Calculated properties

According to PBEsol on r2SCAN+rVV10 geometries, a Pca2_1 Hf0.5Zr0.5O2 (101) slab in vacuum (12 cation layers) (P ∥ c, alternating Hf/Zr planes, unpassivated) (remark: not checked against measurements; it may have no barrier to the lower form; only metastable) has a vacuum level on the side the polarization points toward minus that on the opposite side of -3.07 eV.
According to LDA on r2SCAN+rVV10 geometries, a free-standing (011) film of 8 cation layers cut from polar orthorhombic (Pca21) HfO2 (polar axis c, with 1 × (NH2⁻ added on the positive face and H⁺ added on the negative face) per 37 Å² cell) (remark: not checked against measurements; sensitive to the arrangement of H) has a vacuum level on the side the polarization points toward minus that on the opposite side of 0.75 eV.
According to LDA on r2SCAN+rVV10 geometries, a Pca2_1 ZrO2 (111) slab in vacuum (5 cation layers) (polar axis along c, 1 O per surface replaced by 2 F each, per 46 Å² cell) (remark: not checked against measurements; it may have no barrier to the lower form; only metastable) has a vacuum level on the side the polarization points toward minus that on the opposite side of -1.16 eV.